Calculations on the step NH$_3$* + F* → NH$_2$* + HF* on θ-CuAl$_2$(101) terminated by Al/Cu with r²SCAN+rVV10//rev-vdW-DF2 (remark: not checked against measurements) yield an energy change of the surface reaction, each species adsorbed on its own of 1.32 eV.